Computed values

With G0W0@ωB97X-D3(BJ)//ωB97X-D3(BJ), we obtain for gaseous TaCl5(thf) (name: pentachloro(tetrahydrofuran)tantalum) (remark: not checked against measurements) a binding energy of occupied level 19 counted down from the HOMO, degenerate levels counted once of 18.4 eV, a binding energy of occupied level 20 counted down from the HOMO, degenerate levels counted once of 20.9 eV, a binding energy of occupied level 21 counted down from the HOMO, degenerate levels counted once of 20.9 eV, a binding energy of occupied level 22 counted down from the HOMO, degenerate levels counted once of 24.4 eV, a binding energy of occupied level 23 counted down from the HOMO, degenerate levels counted once of 24.5 eV and a binding energy of occupied level 24 counted down from the HOMO, degenerate levels counted once of 24.6 eV. With G0W0@ωB97X-D3(BJ)//ωB97X-D3(BJ), we obtain for gaseous ZrCl3(NiPr2) (name: trichloro(diisopropylamido)zirconium) (remark: not checked against measurements) a binding energy of occupied level 19 counted down from the HOMO, degenerate levels counted once of 22.8 eV, a binding energy of occupied level 20 counted down from the HOMO, degenerate levels counted once of 23.5 eV, a binding energy of occupied level 21 counted down from the HOMO, degenerate levels counted once of 24.1 eV, a binding energy of occupied level 22 counted down from the HOMO, degenerate levels counted once of 25.5 eV, a binding energy of occupied level 23 counted down from the HOMO, degenerate levels counted once of 28.0 eV and a binding energy of occupied level 24 counted down from the HOMO, degenerate levels counted once of 37.9 eV. With G0W0@ωB97X-D3(BJ)//ωB97X-D3(BJ), we obtain for gaseous AsCl2(NiPr2) (name: dichloro(diisopropylamino)arsine) a binding energy of occupied level 19 counted down from the HOMO, degenerate levels counted once of 17.8 eV and a binding energy of occupied level 20 counted down from the HOMO, degenerate levels counted once of 20.0 eV. With G0W0@ωB97X-D3(BJ)//ωB97X-D3(BJ), we obtain for gaseous AlMe(dmae) (name: (2-dimethylaminoethoxo)(methyl)aluminium) (remark: not checked against measurements) a binding energy of occupied level 19 counted down from the HOMO, degenerate levels counted once of 19.8 eV, a binding energy of occupied level 20 counted down from the HOMO, degenerate levels counted once of 21.2 eV, a binding energy of occupied level 21 counted down from the HOMO, degenerate levels counted once of 21.6 eV, a binding energy of occupied level 22 counted down from the HOMO, degenerate levels counted once of 23.9 eV, a binding energy of occupied level 23 counted down from the HOMO, degenerate levels counted once of 24.2 eV and a binding energy of occupied level 24 counted down from the HOMO, degenerate levels counted once of 29.3 eV. With G0W0@ωB97X-D3(BJ)//ωB97X-D3(BJ), we obtain for gaseous NsBu2 (name: di-sec-butylaminyl radical) (remark: not checked against measurements) a binding energy of occupied level 19 counted down from the HOMO, degenerate levels counted once of 19.1 eV, a binding energy of occupied level 20 counted down from the HOMO, degenerate levels counted once of 20.8 eV, a binding energy of occupied level 21 counted down from the HOMO, degenerate levels counted once of 22.7 eV, a binding energy of occupied level 22 counted down from the HOMO, degenerate levels counted once of 23.5 eV, a binding energy of occupied level 23 counted down from the HOMO, degenerate levels counted once of 24.0 eV and a binding energy of occupied level 24 counted down from the HOMO, degenerate levels counted once of 25.3 eV. With G0W0@ωB97X-D3(BJ)//ωB97X-D3(BJ), we obtain for gaseous MoCl2(PMe3) (name: dichloro(trimethylphosphine)molybdenum) (remark: not checked against measurements) a binding energy of occupied level 19 counted down from the HOMO, degenerate levels counted once of 23.0 eV, a binding energy of occupied level 20 counted down from the HOMO, degenerate levels counted once of 23.3 eV, a binding energy of occupied level 21 counted down from the HOMO, degenerate levels counted once of 23.4 eV and a binding energy of occupied level 22 counted down from the HOMO, degenerate levels counted once of 25.3 eV. Calculations on gaseous RhCp(CO)(thf) (name: carbonyl(cyclopentadienyl)(tetrahydrofuran)rhodium) with G0W0@ωB97X-D3(BJ)//ωB97X-D3(BJ) (remark: not checked against measurements) yield a binding energy of occupied level 19 counted down from the HOMO, degenerate levels counted once of 17.6 eV, a binding energy of occupied level 20 counted down from the HOMO, degenerate levels counted once of 17.6 eV, a binding energy of occupied level 21 counted down from the HOMO, degenerate levels counted once of 17.7 eV, a binding energy of occupied level 22 counted down from the HOMO, degenerate levels counted once of 20.2 eV, a binding energy of occupied level 23 counted down from the HOMO, degenerate levels counted once of 20.6 eV and a binding energy of occupied level 24 counted down from the HOMO, degenerate levels counted once of 22.1 eV. Calculations on gaseous RuCl2(OH) (name: dichloro(hydroxo)ruthenium) with G0W0@ωB97X-D3(BJ)//ωB97X-D3(BJ) (remark: not checked against measurements; a ground state's spin is unsure) yield a binding energy of occupied level 19 counted down from the HOMO, degenerate levels counted once of 18.1 eV, a binding energy of occupied level 20 counted down from the HOMO, degenerate levels counted once of 24.8 eV and a binding energy of occupied level 21 counted down from the HOMO, degenerate levels counted once of 31.2 eV.